Calculated properties

Formula  Theory  E_form [eV per atom]  experiment
bowieite (rhodium sesquisulfide)  r2SCANh  -0.7  formation enthalpy -262.47 kJ/mol (298 K)